DFT results

| Compound | Space group | Theory | Mean Bader effective charge QB of Sr [e] | Mean Bader effective charge QB of Sn [e] | Mean Bader effective charge QB of N [e] |
|---|---|---|---|---|---|
| strontium tin nitride (Sr3SnN) | Pm-3m, No. 221 | r2SCAN+rVV10 | 1.34 | -2.06 | -1.96 |